Simulation summary

ScSn₃Si₄ in Pm-3m ((001) biaxial strain, ε = -1.5%) was studied in DFT (PBE), where its mean density of states in a window of roughly ±0.2 eV centred on EF equals 0.598 states/eV per atom, its strain energy equals 5.556 meV/atom and its mean in-plane stress σ∥ (positive = tensile) equals -2.696 GPa.
α-Ge₃N₄ was studied in RPBE, where its hole eff. mass (directional harmonic avg.) equals 1.354 m0.